When orthorhombic SnWO4 (tin tungstate) (Pnna) is calculated with r2SCAN+rVV10, the modulus of rigidity is 40 GPa and the E-modulus is 105 GPa.